Computed values

crystal  system  method  remark  Fermi-contact hyperfine coupling a for silicon-29 [MHz]  A_dip(²⁹Si) (A∥ = A_iso + 2A_dip) [MHz]
4H-SiC  P substituting for Si next to vanadium substituting for Si, 4H polytype, charge +1, spin 1/2, on the quasi-cubic site of Si and the quasi-cubic site of Si, about C1 symmetry, nucleus: Si with 4 C at 1.88 to 1.90 Å, 3.13 Å from the atom with the most spin, mean of 2 alike  HSE06  the isotropic part lacks core polarization  -18.9  -1.12